A neutral scandium monovacancy in monoclinic As₄La₂ScZr [P2/m, no. 10] (32-atom cell) was studied in HISS, where its mean density of states in a window of roughly ±0.4 eV centred on EF equals 0.126 states/eV per atom.

Nickel at the palladium position in tetragonal CuHfPd [P4/nmm, no. 129] (1 in 8) was studied in PET-OMat-S (machine-learned potential), where its substitution energy equals 0.63 eV.

Within r2SCAN+D3(BJ)-ATM, orthorhombic Rh₂Sb (100) [Pnma, no. 62] (11.4 Å film) is found to have a vacuum work function of 4.41 eV.

Cu substituting for Mn in MnAlF5 [Cmcm] (1 in 6) was studied in DFT (PBEsol), where its net μ_spin per cell equals 24 Bohr magnetons and its maximum site-projected spin moment equals 4.214 Bohr magnetons.

Within rev-vdW-DF2, a two-dimensional structure of monoclinic Ga₂InTe₃ [C2/m, no. 12] (1 layer) is found to have a conduction band minimum below the vacuum level of 3.96 eV.

The (110) face of tetragonal calcium silicon nitride (CaSiN₂) [I4̄2d, no. 122] (5.5 Å film) was studied in DFT-LDA, where its conduction band minimum below the vacuum level equals 1.71 eV.

Within SCAN, rhombohedral MgPb₃S₅Sn (112̄0) [R3m, no. 160] (8.1 Å film) (remark: doubtful: the cells may differ in a second way, such as a distortion that only some of them made, so their differences needn't come from the stated change) is found to have an IP of 4.81 eV.

Within DFT (r2SCAN), a neutral cobalt monovacancy (site 5 of 5) in orthorhombic Co₇Ni₅ [Pmm2, no. 25] (36-atom cell) is found to have a mean outward displacement of first-shell atoms from the defect site of -0.028 angstrom and a greatest distance moved by any host atom of 0.049 angstrom.